DFT (r2SCAN) run on Zr3Cu2Zn [Fd-3m] finished: cell parameter a = 11.860 Å
r2SCAN+rVV10 run on wurtzite GaN with 4.17% B on the cation sublattice, (0001) thin film under -2% biaxial strain, one quasirandom Ga46B2N48 supercell (remark: not checked against measurements) finished: a-axis lattice constant = 3.088 Å, lattice parameter c = 5.184 Å
DFT (PBEsol) run on wurtzite GaN alloyed with Zn and Hf at 8.33% and 8.33% of the cation sites, respectively, (0001) thin film under -2% biaxial strain, one quasirandom Ga40Zn4Hf4N48 supercell (remark: not checked against measurements) finished: a-axis lattice constant = 3.159 Å, lattice parameter c = 5.268 Å
DFT (r2SCAN) run on intermetallic Lu3Ru [Pnma], c < a < b setting finished: cell parameter a = 7.168 Å, b = 8.832 Å, c = 6.128 Å
DFT (r2SCAN) run on intermetallic LiPd2Tl [I4/mmm] finished: cell parameter a = 4.151 Å, c = 7.499 Å; vs lab value: a = 4.137, c = 7.318 Å (ternary variant of Al3Ti type)
DFT (r2SCAN) run on Lu3Pd2Ga9 [Immm], axes a < b < c finished: cell parameter a = 4.204 Å, b = 9.409 Å, c = 12.284 Å
DFT (PBEsol) run on Sr-substituted rutile TiO2 (16-f.u. supercell, 1 Sr_Ti, 1 oxygen vacancy), energetically most favorable arrangement found, stress-free monoclinic cell (Cm), referred to ideal rutile axes with a ≤ b (remark: not checked against measurements; the rutile cell is partly reconstructed; the rutile cell can't hold a distortion that may lower it) finished: a-axis lattice constant = 4.641 Å, b = 4.641 Å, c = 2.959 Å, V per formula unit = 31.85 Å³, maximum deviation from 90° of the angles between lattice vectors = 1.3 °
r2SCAN+rVV10 run on Pca2₁ HfO2 with 12.5% Al on cation sites and 6.25% F on anion sites, stress-free, Hf28Al4O60F4 SQS supercell, one configuration (remark: not checked against measurements; a more distorted form of the stress-free polar phase is lower) finished: a-axis lattice constant = 5.250 Å, lattice parameter b = 4.968 Å, lattice parameter c = 5.034 Å
r2SCAN+rVV10 run on wurtzite GaN with 16.7% B on the cation sublattice, (0001) thin film under -3% biaxial strain, one quasirandom Ga40B8N48 supercell (remark: not checked against measurements) finished: a-axis lattice constant = 2.978 Å, lattice parameter c = 5.117 Å
r2SCAN+rVV10 run on anatase TiO2 supercell of 8 formula units with 1 La and 1 Ta substituting for Ti, lowest in energy of the arrangements tried, cell shape and volume relaxed, space group P1, parent anatase cell axes with a ≤ b (remark: not checked against measurements) finished: a-axis lattice constant = 3.771 Å, b = 3.804 Å, c = 10.476 Å, V per formula unit = 37.56 Å³, maximum deviation from 90° of the angles between lattice vectors = 1.3 °
DFT (r2SCAN) run on wurtzite AlN alloyed with Mg and Hf at 8.33% and 8.33% of the cation sites, respectively, (0001) thin film under 0% biaxial strain, one quasirandom Al40Mg4Hf4N48 supercell (remark: not checked against measurements) finished: a-axis lattice constant = 3.175 Å, lattice parameter c = 5.007 Å
DFT (LDA) run on TiO2:Al,H (rutile, 1 Al_Ti + 1 H_i in 8 f.u.), most stable configuration found, (101)-oriented film pseudomorphic on SnO2, P1 symmetry, axes of the ideal rutile cell (remark: not checked against measurements; for one orientation of the dopants) finished: a-axis lattice constant = 4.793 Å, b = 4.647 Å, c = 2.889 Å, V per formula unit = 32.09 Å³, maximum deviation from 90° of the angles between lattice vectors = 4.0 °